{"compound": "ordered Hf0.5Zr0.5C", "space_group": "No. 123", "method": "r2SCAN", "shear modulus [GPa]": 184, "Young's modulus [GPa]": 438, "Poisson ratio": 0.19, "density [g/cm³]": 9.54, "hydrostatic bulk modulus [GPa]": 238, "universal anisotropy index": 0.01}
{"compound": "ZnCoPdO4", "space_group": "Imma", "method": "r2SCAN+U", "shear modulus [GPa]": 56.0, "Young's modulus [GPa]": 151, "Poisson ratio": 0.35, "density [g/cm³]": 6.38, "hydrostatic bulk modulus [GPa]": 169, "universal anisotropy index": 0.41}
{"compound": "cadmium antimonide (CdSb2)", "space_group": "No. 98", "method": "r2SCAN+rVV10", "shear modulus [GPa]": 15.8, "Young's modulus [GPa]": 41.3, "Poisson ratio": 0.31, "density [g/cm³]": 6.27, "hydrostatic bulk modulus [GPa]": 35.6, "universal anisotropy index": 4.0}
{"compound": "dysprosium nickel phosphide (DyNi2P2)", "space_group": "No. 139", "method": "r2SCAN", "shear modulus [GPa]": 93.0, "Young's modulus [GPa]": 234, "Poisson ratio": 0.26, "density [g/cm³]": 8.20, "hydrostatic bulk modulus [GPa]": 160, "universal anisotropy index": 0.30}
{"compound": "Ga2AlSn", "space_group": "R-3m", "method": "r2SCAN", "shear modulus [GPa]": 23.5, "Young's modulus [GPa]": 62.1, "Poisson ratio": 0.32, "density [g/cm³]": 5.89, "hydrostatic bulk modulus [GPa]": 56.7, "universal anisotropy index": 0.86}
{"compound": "intermetallic Ta2FePtSn2", "space_group": "No. 122", "method": "r2SCAN", "shear modulus [GPa]": 81.3, "Young's modulus [GPa]": 212, "Poisson ratio": 0.31, "density [g/cm³]": 12.5, "hydrostatic bulk modulus [GPa]": 182, "universal anisotropy index": 0.01}
{"compound": "(NH4)2PtCl6", "space_group": "Fm-3m", "method": "r2SCAN+rVV10", "shear modulus [GPa]": 12.2, "Young's modulus [GPa]": 31.2, "Poisson ratio": 0.28, "density [g/cm³]": 3.21, "hydrostatic bulk modulus [GPa]": 23.2, "universal anisotropy index": 0.40, "observed": "density 3.065 g/cm³ (cubic, 298 K)"}
{"compound": "C12H24MnN10O10", "space_group": "No. 2", "method": "r2SCAN+rVV10", "shear modulus [GPa]": 9.3, "Young's modulus [GPa]": 24.1, "Poisson ratio": 0.30, "density [g/cm³]": 1.76, "hydrostatic bulk modulus [GPa]": 16.1, "universal anisotropy index": 6.1}
{"compound": "La4Bi2O", "space_group": "I4/mmm", "method": "r2SCAN+rVV10", "shear modulus [GPa]": 29.9, "Young's modulus [GPa]": 77.8, "Poisson ratio": 0.30, "density [g/cm³]": 7.90, "hydrostatic bulk modulus [GPa]": 63.1, "universal anisotropy index": 0.62}
{"compound": "intermetallic TiAu3", "space_group": "No. 59", "method": "r2SCAN", "shear modulus [GPa]": 52.5, "Young's modulus [GPa]": 142, "Poisson ratio": 0.35, "density [g/cm³]": 15.7, "hydrostatic bulk modulus [GPa]": 160, "universal anisotropy index": 0.33}
{"compound": "intermetallic La2MgPt3Al4", "space_group": "No. 115", "method": "r2SCAN", "shear modulus [GPa]": 30.5, "Young's modulus [GPa]": 83.4, "Poisson ratio": 0.37, "density [g/cm³]": 8.16, "hydrostatic bulk modulus [GPa]": 105, "universal anisotropy index": 0.63}
{"compound": "Mg2TaPt3", "space_group": "P4/mmm", "method": "r2SCAN", "shear modulus [GPa]": 78.6, "Young's modulus [GPa]": 203, "Poisson ratio": 0.29, "density [g/cm³]": 14.3, "hydrostatic bulk modulus [GPa]": 160, "universal anisotropy index": 0.75}
{"compound": "intermetallic Ba4Pd", "space_group": "No. 10", "method": "r2SCAN+rVV10", "shear modulus [GPa]": 5.7, "Young's modulus [GPa]": 14.4, "Poisson ratio": 0.27, "density [g/cm³]": 4.15, "hydrostatic bulk modulus [GPa]": 9.9, "universal anisotropy index": 4.1}
{"compound": "BaRuZn2Ge", "space_group": "P4/mmm", "method": "r2SCAN", "shear modulus [GPa]": 37.6, "Young's modulus [GPa]": 97.3, "Poisson ratio": 0.29, "density [g/cm³]": 6.46, "hydrostatic bulk modulus [GPa]": 77.8, "universal anisotropy index": 4.6}
{"compound": "antiperovskite Sr3SbN", "space_group": "No. 221", "method": "r2SCAN+rVV10", "shear modulus [GPa]": 42.9, "Young's modulus [GPa]": 101, "Poisson ratio": 0.18, "density [g/cm³]": 4.81, "hydrostatic bulk modulus [GPa]": 51.9, "universal anisotropy index": 0.02}
{"compound": "intermetallic TiFe4Al8", "space_group": "No. 139", "method": "r2SCAN", "shear modulus [GPa]": 90.4, "Young's modulus [GPa]": 219, "Poisson ratio": 0.21, "density [g/cm³]": 4.49, "hydrostatic bulk modulus [GPa]": 126, "universal anisotropy index": 0.38}